The (011) surface of Ti5P3 in Pnma was studied in DFT-r2SCAN, where its surface energy equals 1.62 J m⁻². MnAl3 in I4/mmm was studied in DFT-r2SCAN, where its crystallographic density D_x equals 3.94 g/cm3, its decomposition energy (negative if stable) equals 2 meV atom⁻¹, its E_coh per atom equals 3.73 eV atom⁻¹ and its density of states at the Fermi energy equals 0.39 per eV per atom. Measurements on MnAl3 (phase not stated) find a density of 3.896 g/cm³ (X-ray). Within Boltzmann equation in r2SCAN+rVV10, with Sr's mass set to 207.2, orthorhombic SrSbO2Cl in Cmcm (temperature: 300, mass of: Sr, mass: 207.2) is found to have an average lattice thermal conductivity at 300 K (BTE, r2SCAN) with the atomic mass of one element changed of 3.97 W/m-K, a phonon thermal conductivity κ_ph in the highest-κ direction at 300 K, from the Boltzmann equation with r2SCAN and a modified mass for one element of 7.05 W/m-K, a lattice thermal conductivity along the least conductive direction at 300 K (BTE, r2SCAN, one element's atomic mass modified) of 1.74 W/m-K, a κ_lat anisotropy ratio (max/min) at 300 K from the r2SCAN phonon BTE with mass substitution on a single element of 4.05, a mean phonon thermal conductivity of the isotopically pure crystal at 300 K from the Boltzmann transport equation in r2SCAN, with the mass of one element altered of 4.00 W/m-K and an average phonon linewidth-to-frequency ratio at 300 K from the r2SCAN Boltzmann transport equation with the mass of one element modified of 2.04 %. MnPd3Ge2 in Pmc21 was studied in DFT-r2SCAN, where its G equals 42 GPa and its Young's modulus equals 114 GPa.